Simulation summary

formula  symmetry  case  method  remark  result
In4N3Sb  R3m  -  DFT-PBEsol  -  min. optical phonon freq. at Γ (imag. as negative) 22.92 cm⁻¹
Sn4GeSi3  Cm  -  DFT-HSE06  -  average volume per atom 27.5 Å3/atom
Y3CuZn2  P4/mmm  -  HISS  -  average volume per atom 22.6 Å3/atom
Rb2AuCuSe2  C2/m  +2% uniaxial strain along [001], other dimensions held  DFT-PBEsol  -  strain energy per atom 1.808 meV/atom; uniaxial stress (tension positive) 0.828 GPa
ScNiZn4  P-6m2  -  MACE-MPA-0 (machine-learned potential)  -  elastic constant C44 57.74 GPa; ν_VRH 0.258; longitudinal wave velocity of the polycrystalline aggregate 5.212 km/s; polycrystalline shear wave velocity 2.975 km/s; Debye temperature from elastic constants 398.3 K
In2Ga2PSb3  Cm  -  DFT-r2SCAN  -  formation energy -0.26 eV atom⁻¹
In2Ga3Sb5  I-4m2  -  DFT-PBEsol  without LO-TO splitting  highest Γ-point phonon frequency 212 cm⁻¹
BaCaMo2O8  I-4  -  PBEsol+U  doubtful  electron effective mass m* 2.19 mₑ
Sn4CdTe5  I4  constrained to the Sn4GeTe5 lattice  PET-OMat-S (machine-learned potential)  without LO-TO splitting  highest Γ-point phonon frequency 103 cm⁻¹
HfRh2Pt  P4/mmm  constrained to the HfRh2Ni lattice  MACE-MPA-0 (machine-learned potential)  -  min. optical phonon freq. at Γ (imag. as negative) 126.8 cm⁻¹
LaZrTaO6  P42nm  -  DFT-HSE06  -  calculated minimum vertical band gap 4.719 eV
AuGaSTe  Cc  -  DFT-PBEsol  doubtful  electron effective mass m* 0.25 mₑ
ScPd5Al4  P4/mmm  -  PET-OMat-S (machine-learned potential)  -  G_Hill 45.91 GPa; E_Hill 123.9 GPa; elastic constant C11 164.4 GPa; elastic constant C12 120.6 GPa; elastic constant C13 119.8 GPa; elastic constant C33 183.8 GPa
MgAl2Si2  P-3m1  -  DFT-PBEsol  -  formation energy -0.01 eV atom⁻¹
SrO2 (strontium dioxide)  Cmcm  -2% [100] uniaxial strain  GAM  -  strain energy per atom 0.554 meV/atom; uniaxial stress (tension positive) -0.330 GPa
Na3BrI2  I4/mmm  -  DFT-r2SCAN  -  static relative permittivity 8.1